hybrid DFT (HSE06) gives hexagonal WSi2 [P6222] a calculated direct gap Eg,dir of 1.154 eV.